Computed values

Formula; Space group; Theory; Remark; Result
C7 Pb1 Si6; I-4m2, no. 119; PET-OMat-S (machine-learned potential); -; "elastic modulus C44 176.0 GPa; isotropic Poisson ratio (VRH) 0.180; longitudinal sound velocity v_l (polycrystalline) 8.994 km/s; aggregate shear-wave velocity V_S 5.616 km/s; θ_D from elastic constants 817.6 K"
Sr3ZnFe2O6; P4/mmm; PET-OMat-S (machine-learned potential); -; "elastic modulus C44 35.39 GPa; isotropic Poisson ratio (VRH) 0.256; longitudinal sound velocity v_l (polycrystalline) 5.632 km/s; aggregate shear-wave velocity V_S 3.227 km/s; θ_D from elastic constants 439.6 K"
cubic BaFeO3; Pm-3m, no. 221; r²SCAN; -; "elastic modulus C44 121.2 GPa; largest single-site spin moment (m_max) 3.455 Bohr magnetons; isotropic Poisson ratio (VRH) 0.248; longitudinal sound velocity v_l (polycrystalline) 6.647 km/s; aggregate shear-wave velocity V_S 3.845 km/s; θ_D from elastic constants 551.4 K"
lanthanum silicide LaSi6; P4/nbm, no. 125; MACE-MPA-0 (machine-learned potential); -; "elastic modulus C44 18.83 GPa; isotropic Poisson ratio (VRH) 0.377; longitudinal sound velocity v_l (polycrystalline) 5.777 km/s; aggregate shear-wave velocity V_S 2.568 km/s; θ_D from elastic constants 327.9 K"
Ge5 N8 Sn1; I-4, no. 82; SevenNet-l3i5+D3(BJ) (machine-learned potential); -; elastic modulus C44 118.6 GPa
Al3 As1 Sb2; I-4m2, no. 119; PET-OMAD-S (machine-learned potential); -; "elastic modulus C44 38.94 GPa; isotropic Poisson ratio (VRH) 0.267; estimated Vickers hardness (empirical correlation) 4.523 GPa; longitudinal sound velocity v_l (polycrystalline) 4.795 km/s; aggregate shear-wave velocity V_S 2.702 km/s; θ_D from elastic constants 298.5 K"
Hg2SSe; P-4m2; GGA-PBE; doubtful: the k-mesh, or the interpolation on it, may be too coarse; "elastic modulus C44 20.31 GPa; isotropic Poisson ratio (VRH) 0.368; longitudinal sound velocity v_l (polycrystalline) 2.949 km/s; aggregate shear-wave velocity V_S 1.348 km/s; θ_D from elastic constants 147.4 K"
Co2AlGa; Fm-3m; GGA-PBEsol; -; "elastic modulus C44 141.2 GPa; isotropic Poisson ratio (VRH) 0.290; longitudinal sound velocity v_l (polycrystalline) 6.457 km/s; aggregate shear-wave velocity V_S 3.509 km/s; θ_D from elastic constants 518.9 K"
Ag2AlInTe4; I-4; PET-MAD-S 1.6 (machine-learned potential); -; "elastic modulus C44 19.73 GPa; isotropic Poisson ratio (VRH) 0.353; longitudinal sound velocity v_l (polycrystalline) 3.325 km/s; aggregate shear-wave velocity V_S 1.585 km/s; θ_D from elastic constants 166.6 K"
intermetallic AuAg2Bi; P-6m2, no. 187; MACE-MPA-0 (machine-learned potential); -; "elastic modulus C44 11.47 GPa; isotropic Poisson ratio (VRH) 0.430; longitudinal sound velocity v_l (polycrystalline) 2.551 km/s; aggregate shear-wave velocity V_S 0.896 km/s; θ_D from elastic constants 108.4 K"
MoFeGa; I4mm; PET-OMat-S (machine-learned potential); -; "elastic modulus C44 117.0 GPa; isotropic Poisson ratio (VRH) 0.286; longitudinal sound velocity v_l (polycrystalline) 5.758 km/s; aggregate shear-wave velocity V_S 3.150 km/s; θ_D from elastic constants 440.1 K"
intermetallic TiMo3Co8; P-4m2, no. 115; MACE-MPA-0 (machine-learned potential); -; "elastic modulus C44 77.43 GPa; isotropic Poisson ratio (VRH) 0.315; longitudinal sound velocity v_l (polycrystalline) 5.555 km/s; aggregate shear-wave velocity V_S 2.889 km/s; θ_D from elastic constants 418.2 K"
Ge1 Si7 V1 W3; I4mm, no. 107; PET-OMAD-S (machine-learned potential); -; elastic modulus C44 164.7 GPa
Zn2SnSiO6; R3; MACE-MPA-0 (machine-learned potential); -; "elastic modulus C44 91.25 GPa; isotropic Poisson ratio (VRH) 0.293; longitudinal sound velocity v_l (polycrystalline) 7.390 km/s; aggregate shear-wave velocity V_S 3.995 km/s; θ_D from elastic constants 612.2 K"
B1 N2 Sc1; P4/mmm, no. 123; MACE-MPA-0 (machine-learned potential); -; elastic modulus C44 107.7 GPa
bismuth gallium oxide BiGaO3; R3c, no. 161; MACE-MPA-0 (machine-learned potential); -; "elastic modulus C44 36.13 GPa; isotropic Poisson ratio (VRH) 0.328; longitudinal sound velocity v_l (polycrystalline) 4.279 km/s; aggregate shear-wave velocity V_S 2.164 km/s; θ_D from elastic constants 310.1 K"